Simulation summary

Ag7 Au2 In1 Sn2 in Amm2 / r2SCAN (remark: doubtful: it includes the strain energy of another functional's geometry) / E_mix (ref. Au2Ag7Sn3 and Au2Ag7In3, both Amm2) 5.125 meV atom⁻¹